Simulation summary

Formula  Space group  System  Method  Result  observed
Pd7Gd2Si3  P6/mmm  -  PBE+U  largest spin moment on one atom 6.940 μB  -
CdCl2-type NiCl2  R-3m  +2% biaxial strain in the (0001) plane  HSE06  largest spin moment on one atom 1.646 μB  unstrained NiCl2 (CdCl2 type, R-3m): ordered moment = 2.11 μB (for Ni)
spinel Cr2FeO4  -  -1% uniaxial strain along [110]  PBEsol  largest spin moment on one atom 3.007 μB; energy relative to the unstrained cell 0.602 meV/atom; uniaxial stress, positive in tension -1.954 GPa  -
ZnNiCd2F8  Immm  -  PBE  largest spin moment on one atom 1.707 μB  -
Co6Sr4O13  Fmm2  -  r2SCAN  largest spin moment on one atom 2.850 μB  -
WNi2CoO6  R3  at 8 GPa  PBE  largest spin moment on one atom 2.343 μB  -
LaNdBr4  -  2D sheet  HSEsol  largest spin moment on one atom 3.512 μB  -
Tl4Mn3V3O12  F222  -  PBE+U  largest spin moment on one atom 4.610 μB  -
V2TiHfO8  Pm  +2.4% biaxial strain in the (010) plane  r2SCAN  largest spin moment on one atom 0.974 μB  -
MnSiN2  Cm  -1.5% uniaxial strain along [001]  PBE  largest spin moment on one atom 2.385 μB  -
Ni4Y2Ba2O11  Cmmm  -  PBE+U  largest spin moment on one atom 1.440 μB  -
RuLaSr2O6  R-3  +1.5% biaxial strain in the (11-20) plane  vdW-DF  largest spin moment on one atom 1.946 μB  -